* acidic Ge–Si hydrolysis (cluster: Ge(OH)3-SiH3, model for: SiGe, etchant: aq. H3O⁺), dissociative reaction path, 1 M etchant, 3 added explicit waters: r2SCAN-D4/SMD//B3LYP-D4 (remark: this method missed its lab check; probably too high, as the hydronium must stay beside the bond; ωB97M-V's barriers for Ge and SiGe are far above those from measured etch rates) Gibbs free energy barrier at 25 °C (largest rise from the reactants or any preceding minimum) 208.5 kJ mol⁻¹, log10 of the per-bond transition state theory rate in s⁻¹ at 25 °C in 1 M etchant -23.7
* the aqueous oxidation of the Ge-H bond of Ge(SiH3)3-H (a cluster model of SiGe) by H2O2 with F⁻, 3 further explicit waters, etchant at 1 mol/L, its parts already together, one-step oxidation: r2SCAN-D4/SMD//B3LYP-D4 (remark: this method missed its lab check; B3LYP-D4 and ωB97M-V disagree, so the saddle may be misplaced; ωB97M-V's barriers for Ge and SiGe are far above those from measured etch rates) Gibbs free energy barrier at 25 °C (largest rise from the reactants or any preceding minimum) 86.5 kJ mol⁻¹, log10 of the reaction rate per bond in 1/s from the Eyring equation at 25 °C with the preassociated etchant complex at 1 M -2.4
* the aqueous cleavage of the Ta-O bond of TaO(OH)2-OTaO(OH)2 (a cluster model of Ta2O5) by H3PO4, no further explicit waters, etchant at 1 mol/L, an alternative to the lowest path found, a path on which the metal first binds the new group: r2SCAN-D4/SMD//B3LYP-D4 (remark: this method missed its lab check; the metal has fewer neighbors than in many solids, so may react far more easily than its film; the metal may hold too few waters; ωB97M-V's barriers on metals are below measured ones; forms with a further bridge, which can be much lower, were left out) Gibbs free energy barrier at 25 °C (largest rise from the reactants or any preceding minimum) 76.0 kJ mol⁻¹
* Si-O scission by OH⁻(aq) in SiF3-OZr(OH)3 (Zr silicate cluster), explicit solvation by 3 further H2O, 1 mol dm⁻³ etchant, by an associative mechanism: ωB97M-V/C-PCM//B3LYP-D4 (remark: this method missed its lab check; the metal has fewer neighbors than in many solids, so may react far more easily than its film; the metal may hold too few waters; forms with a further bridge, which can be much lower, were left out) Gibbs free energy barrier at 25 °C (largest rise from the reactants or any preceding minimum) 46.0 kJ mol⁻¹, log10 of the per-bond transition state theory rate in s⁻¹ at 25 °C in 1 M etchant 4.7
* acidic Ti–O hydrolysis (cluster: TiF3-OTi(OH)3, model for: TiO2, etchant: aq. H3O⁺), 3 additional explicit water molecules, 1 M etchant, hydrolysis: ωB97M-V/SMD//B3LYP-D4 (remark: this method missed its lab check; the metal has fewer neighbors than in many solids, so may react far more easily than its film; the metal may hold too few waters; ωB97M-V's barriers on metals are below measured ones; forms with a further bridge, which can be much lower, were left out) Gibbs free energy barrier at 25 °C (largest rise from the reactants or any preceding minimum) 53.2 kJ mol⁻¹, log10 of the per-bond transition state theory rate in s⁻¹ at 25 °C in 1 M etchant 3.5
* reaction in which HF, acting with the H3O⁺ cation, splits the Ge–O bond of GeF3–OSi(OH)3 (a cluster model of germanium silicate) in water, 1 M pre-complexed etchant, +3 explicit H2O, associative route: ωB97M-V/C-PCM//B3LYP-D4 (remark: this method missed its lab check) Gibbs free energy barrier at 25 °C (largest rise from the reactants or any preceding minimum) 42.8 kJ mol⁻¹, log10 of the reaction rate per bond in 1/s from the Eyring equation at 25 °C with the preassociated etchant complex at 1 M 5.3
* the aqueous cleavage of the Zn-O bond of Zn(OH)(H2O)2-OSn(OH)3 (a cluster model of an oxide of In, Ga, Zn or Sn, such as IGZO or ITO) by oxalic acid, 3 further explicit waters, etchant at 1 mol/L, a path on which the metal first binds the new group: ωB97M-V/C-PCM//B3LYP-D4 (remark: this method missed its lab check; the metal has fewer neighbors than in many solids, so may react far more easily than its film; the metal may hold too few waters; ωB97M-V's barriers on metals are below measured ones; forms with a further bridge, which can be much lower, were left out) Gibbs free energy barrier at 25 °C (largest rise from the reactants or any preceding minimum) 7.6 kJ mol⁻¹, log10 of the per-bond transition state theory rate in s⁻¹ at 25 °C in 1 M etchant 11.5
* acidic Al–N hydrolysis (cluster: Al(OH)F(H2O)-NHAl(OH)2(H2O), model for: AlN, etchant: aq. H3O⁺), 3 additional explicit water molecules, 1 M etchant, hydrolysis: ωB97M-V/C-PCM//B3LYP-D4 (remark: this method missed its lab check; the metal has fewer neighbors than in many solids, so may react far more easily than its film; the metal may hold too few waters; ωB97M-V's barriers on metals are below measured ones; forms with a further bridge, which can be much lower, were left out) Gibbs free energy barrier at 25 °C (largest rise from the reactants or any preceding minimum) 80.9 kJ mol⁻¹, log10 of the per-bond transition state theory rate in s⁻¹ at 25 °C in 1 M etchant -1.4
* HCl-induced splitting of ScF2(H2O)-NHSc(OH)2(H2O) (ScN model cluster) at its Sc–N bond under aqueous conditions, with 3 extra waters treated explicitly, 1 mol L⁻¹ preassembled etchant, metal first coordinates the incoming group: ωB97M-V/C-PCM//B3LYP-D4 (remark: this method missed its lab check; the metal has fewer neighbors than in many solids, so may react far more easily than its film; the metal may hold too few waters; ωB97M-V's barriers on metals are below measured ones; forms with a further bridge, which can be much lower, were left out) Gibbs free energy barrier at 25 °C (largest rise from the reactants or any preceding minimum) 62.4 kJ mol⁻¹, log10 of the reaction rate per bond in 1/s from the Eyring equation at 25 °C with the preassociated etchant complex at 1 M 1.9
* aqueous GeH3-SiH3 + HF + H3O⁺ reaction (Ge–Si cleavage, SiGe cluster model), 3 further explicit waters, etchant at 1 mol/L, its parts already together, an alternative to the lowest path found, dissociative path: LC-ωPBE-D3(BJ)/SMD//B3LYP-D4 (remark: this method missed its lab check; rough, as a constrained structure stands in for a saddle; ωB97M-V's barriers for Ge and SiGe are far above those from measured etch rates) Gibbs free energy barrier at 25 °C (largest rise from the reactants or any preceding minimum) 195.5 kJ mol⁻¹
* aqueous scission of the Si-Si bond in SiHF-Si by water, assisted by H3PO4, on the edge of a 10-atom silicon cage terminated with H, a cluster model of Si (100), microsolvated by 3 extra waters, 1 mol/L etchant, associative route, not the most favorable path found: ωB97M-V/C-PCM//B3LYP-D4 (remark: this method missed its lab check) Gibbs free energy barrier at 25 °C (largest rise from the reactants or any preceding minimum) 113.5 kJ mol⁻¹
* aqueous cleavage of the Si-C bond of Si(OH)2-CH2 in the ring Si(OH)2CH2(SiH2CH2) (a cluster model of SiC or SiCO) by acid hydrolysis with H3O⁺, 3 additional explicit solvent waters, etchant standard state 1 mol/L, alternative (non-minimum) pathway, dissociative: PBE0-D3(BJ)/SMD//B3LYP-D4 (remark: this method missed its lab check; rough, as a constrained structure stands in for a saddle; probably too high, as the hydronium must stay beside the bond) Gibbs free energy barrier at 25 °C (largest rise from the reactants or any preceding minimum) 106.3 kJ mol⁻¹
* H3PO4-promoted hydrolytic Si-H bond rupture in the SiH(GeH3)2-H cluster of SiGe in water, with 3 extra water molecules treated explicitly, 1 mol L⁻¹ etchant, direct pathway involving no adduct: r2SCAN-D4/SMD//B3LYP-D4 (remark: this method missed its lab check) Gibbs free energy barrier at 25 °C (largest rise from the reactants or any preceding minimum) 120.2 kJ mol⁻¹, log10 of the per-bond transition state theory rate in s⁻¹ at 25 °C in 1 M etchant -8.3
* Si–Si bond cleavage in SiHF2-SiH3 (a cluster model of silicon) via acid hydrolysis with aqueous H3O⁺, 3 additional explicit waters, etchant concentration 1 mol/L, direct mechanism with no adduct formation, alternative to the lowest-energy path located: LC-ωPBE-D3(BJ)/SMD//B3LYP-D4 (remark: this method missed its lab check; probably too high, as the hydronium must stay beside the bond) Gibbs free energy barrier at 25 °C (largest rise from the reactants or any preceding minimum) 165.8 kJ mol⁻¹
* Si-H cleavage, Si(GeH3)3-H cluster for SiGe, F⁻ with NH4⁺, aqueous, 1 M pre-complexed etchant, +3 explicit H2O, associative route: LC-ωPBE-D3(BJ)/SMD//B3LYP-D4 (remark: this method missed its lab check) Gibbs free energy barrier at 25 °C (largest rise from the reactants or any preceding minimum) 110.1 kJ mol⁻¹, log10 of the reaction rate per bond in 1/s from the Eyring equation at 25 °C with the preassociated etchant complex at 1 M -6.5
* aqueous H2O2/F⁻ oxidation of the Si-C bond of the cluster Si(OH)F2-CH2SiH3, modelling SiC or SiCO, 3 additional explicit water molecules, 1 M preassociated etchant, stepwise oxidation: PBE0-D3(BJ)/SMD//B3LYP-D4 (remark: this method missed its lab check) Gibbs free energy barrier at 25 °C (largest rise from the reactants or any preceding minimum) 117.1 kJ mol⁻¹, log10 of the reaction rate per bond in 1/s from the Eyring equation at 25 °C with the preassociated etchant complex at 1 M -7.7
* aqueous reaction of HCl with the In-silicate model cluster [In(OH)3-OSi(OH)3]⁻ to break the In-O bond, with 3 extra waters treated explicitly, 1 mol L⁻¹ preassembled etchant, metal first coordinates the incoming group: LC-ωPBE-D3(BJ)/SMD//B3LYP-D4 (remark: this method missed its lab check; the metal has fewer neighbors than in many solids, so may react far more easily than its film; the metal may hold too few waters; ωB97M-V's barriers on metals are below measured ones; forms with a further bridge, which can be much lower, were left out) Gibbs free energy barrier at 25 °C (largest rise from the reactants or any preceding minimum) 21.8 kJ mol⁻¹, log10 of the reaction rate per bond in 1/s from the Eyring equation at 25 °C with the preassociated etchant complex at 1 M 9.0
* aqueous cleavage of the Si-O bond in Si(OH)3-OH by H2O with help from NH3, explicit solvation by 3 further H2O, 1 mol dm⁻³ etchant, by an associative mechanism: ωB97M-V/C-PCM//B3LYP-D4 (remark: this method missed its lab check) Gibbs free energy barrier at 25 °C (largest rise from the reactants or any preceding minimum) 60.3 kJ mol⁻¹, log10 of the per-bond transition state theory rate in s⁻¹ at 25 °C in 1 M etchant 2.2
* reaction of the OH⁻ anion with In(OH)2(H2O)–PH2 (model compound for InP) that cleaves the In–P linkage in water, 2 additional explicit water molecules, 1 M etchant, hydrolysis: r2SCAN-D4/SMD//B3LYP-D4 (remark: this method missed its lab check; the metal has fewer neighbors than in many solids, so may react far more easily than its film; the metal may hold too few waters; ωB97M-V's barriers on metals are below measured ones) Gibbs free energy barrier at 25 °C (largest rise from the reactants or any preceding minimum) 100.5 kJ mol⁻¹, log10 of the per-bond transition state theory rate in s⁻¹ at 25 °C in 1 M etchant -4.8
* H3PO4-induced splitting of AlCl2(H2O)-PH2 (AlP model cluster) at its Al–P bond under aqueous conditions, 3 added explicit waters, c(etchant) = 1 mol/L, via initial addition of the new group to the metal: ωB97M-V/C-PCM//B3LYP-D4 (remark: this method missed its lab check; the vibrations don't confirm a saddle; the metal has fewer neighbors than in many solids, so may react far more easily than its film; the metal may hold too few waters; ωB97M-V's barriers on metals are below measured ones) Gibbs free energy barrier at 25 °C (largest rise from the reactants or any preceding minimum) 48.5 kJ mol⁻¹, log10 of the per-bond transition state theory rate in s⁻¹ at 25 °C in 1 M etchant 4.3
* the aqueous cleavage of the Si-C bond of SiF3-CH2Si(OH)3 (a cluster model of SiC or SiCO) by acid hydrolysis with H3O⁺, 3 further explicit waters, etchant at 1 mol/L, associative path: LC-ωPBE-D3(BJ)/SMD//B3LYP-D4 (remark: this method missed its lab check; probably too high, as the hydronium must stay beside the bond) Gibbs free energy barrier at 25 °C (largest rise from the reactants or any preceding minimum) 183.7 kJ mol⁻¹, log10 of the per-bond transition state theory rate in s⁻¹ at 25 °C in 1 M etchant -19.4
* Si–Si oxidation reaction between the HO2⁻ anion and the Si(SiH3)F2–SiH3 molecular cluster model of silicon in water, 1 additional explicit water molecule(s), etchant 1 mol/L, stepwise oxidation: DLPNO-CCSD(T)/CBS//B3LYP-D4 plus ωB97M-V/SMD solvation (remark: this method missed its lab check; with so few waters the barrier may be far off) Gibbs free energy barrier at 25 °C (largest rise from the reactants or any preceding minimum) 24.7 kJ mol⁻¹, log10 of the per-bond transition state theory rate in s⁻¹ at 25 °C in 1 M etchant 8.5
* aqueous cleavage of the Si-N bond of SiCl(OH)2-NHSiH3 (a cluster model of nitride with leftover Cl) by OH⁻ with N(CH3)4⁺, 1 M pre-complexed etchant, +3 explicit H2O, associative route: ωB97M-V/C-PCM//B3LYP-D4 (remark: this method missed its lab check; ωB97M-V's Si-N barriers are far below those from measured etch rates) Gibbs free energy barrier at 25 °C (largest rise from the reactants or any preceding minimum) 74.9 kJ mol⁻¹, log10 of the reaction rate per bond in 1/s from the Eyring equation at 25 °C with the preassociated etchant complex at 1 M -0.3
* Si–Ge bond cleavage in Si(OH)3-GeH3 (a cluster model of SiGe) by aqueous F⁻ in the presence of NH4⁺, 1 M pre-complexed etchant, +3 explicit H2O, associative route: PBE0-D3(BJ)/SMD//B3LYP-D4 (remark: this method missed its lab check; ωB97M-V's barriers for Ge and SiGe are far above those from measured etch rates) Gibbs free energy barrier at 25 °C (largest rise from the reactants or any preceding minimum) 38.2 kJ mol⁻¹, log10 of the reaction rate per bond in 1/s from the Eyring equation at 25 °C with the preassociated etchant complex at 1 M 6.1
* acid-hydrolytic breaking of the Si-H bond of Si(SiH3)2F-H by H3O⁺ in water, a cluster representing silicon, explicit solvation by 3 further H2O, 1 mol dm⁻³ etchant, by an associative mechanism: PBE0-D3(BJ)/SMD//B3LYP-D4 (remark: this method missed its lab check; probably too high, as the hydronium must stay beside the bond) Gibbs free energy barrier at 25 °C (largest rise from the reactants or any preceding minimum) 99.2 kJ mol⁻¹, log10 of the per-bond transition state theory rate in s⁻¹ at 25 °C in 1 M etchant -4.6
* neutral Si–N bond hydrolysis in SiF3–NHBH2 (SiBN cluster model) in water, alternative associative route rather than the lowest found, in neat water with 3 additional explicit waters: DLPNO-CCSD(T)/CBS//B3LYP-D4 plus ωB97M-V/SMD solvation (remark: this method missed its lab check; rough, as a constrained structure stands in for a saddle; a structure keeps a stray imaginary mode; ωB97M-V's Si-N barriers are far below those from measured etch rates) Gibbs free energy barrier at 25 °C (largest rise from the reactants or any preceding minimum) 61.9 kJ mol⁻¹
* aqueous InF2(H2O)-OIn(OH)2(H2O) + HF + H3O⁺ reaction (In–O cleavage, In2O3 cluster model), with 3 extra waters treated explicitly, 1 mol L⁻¹ preassembled etchant, metal first coordinates the incoming group: r2SCAN-D4/SMD//B3LYP-D4 (remark: this method missed its lab check; the metal has fewer neighbors than in many solids, so may react far more easily than its film; the metal may hold too few waters; ωB97M-V's barriers on metals are below measured ones; forms with a further bridge, which can be much lower, were left out) Gibbs free energy barrier at 25 °C (largest rise from the reactants or any preceding minimum) 49.0 kJ mol⁻¹, log10 of the reaction rate per bond in 1/s from the Eyring equation at 25 °C with the preassociated etchant complex at 1 M 4.2
* aqueous cleavage of the Si-O bond of Si(OH)2-O in the ring Si(OH)2O(SiH2O)2 (a cluster model of strained SiO2) by F⁻ with NH4⁺, 1 M pre-complexed etchant, +3 explicit H2O, associative route: PBE0-D3(BJ)/SMD//B3LYP-D4 (remark: this method missed its lab check) Gibbs free energy barrier at 25 °C (largest rise from the reactants or any preceding minimum) 45.9 kJ mol⁻¹, log10 of the reaction rate per bond in 1/s from the Eyring equation at 25 °C with the preassociated etchant complex at 1 M 4.7
* acidic Zn–Te hydrolysis (cluster: Zn(OH)(H2O)2-TeH, model for: ZnTe, etchant: aq. H3O⁺), 3 additional explicit water molecules, 1 M etchant, hydrolysis: PBE0-D3(BJ)/SMD//B3LYP-D4 (remark: this method missed its lab check; the metal has fewer neighbors than in many solids, so may react far more easily than its film; the metal may hold too few waters; ωB97M-V's barriers on metals are below measured ones) Gibbs free energy barrier at 25 °C (largest rise from the reactants or any preceding minimum) 50.2 kJ mol⁻¹, log10 of the per-bond transition state theory rate in s⁻¹ at 25 °C in 1 M etchant 4.0
* the aqueous cleavage of the Ga-N bond of Ga(OH)F(H2O)-NHGa(OH)2(H2O) (a cluster model of GaN) by acid hydrolysis with H3O⁺, 3 further explicit waters, etchant at 1 mol/L, hydrolysis: LC-ωPBE-D3(BJ)/SMD//B3LYP-D4 (remark: this method missed its lab check; the metal has fewer neighbors than in many solids, so may react far more easily than its film; the metal may hold too few waters; ωB97M-V's barriers on metals are below measured ones; forms with a further bridge, which can be much lower, were left out) Gibbs free energy barrier at 25 °C (largest rise from the reactants or any preceding minimum) 67.8 kJ mol⁻¹, log10 of the per-bond transition state theory rate in s⁻¹ at 25 °C in 1 M etchant 0.9
* the aqueous cleavage of the Si-O bond of Si(OH)3-OB(OH)3⁻ (a cluster model of borosilicate glass) by H2PO4⁻, 3 further explicit waters, etchant at 1 mol/L, an alternative to the lowest path found, associative path: PBE0-D3(BJ)/SMD//B3LYP-D4 (remark: this method missed its lab check; continuum solvation is poor at so high a charge) Gibbs free energy barrier at 25 °C (largest rise from the reactants or any preceding minimum) 62.0 kJ mol⁻¹
* the aqueous cleavage of the Si-Ge bond of Si(OH)3-GeH3 (a cluster model of SiGe) by NH2O⁻, 3 further explicit waters, etchant at 1 mol/L, associative path: PBE0-D3(BJ)/SMD//B3LYP-D4 (remark: this method missed its lab check; ωB97M-V's barriers for Ge and SiGe are far above those from measured etch rates) Gibbs free energy barrier at 25 °C (largest rise from the reactants or any preceding minimum) 47.3 kJ mol⁻¹, log10 of the per-bond transition state theory rate in s⁻¹ at 25 °C in 1 M etchant 4.5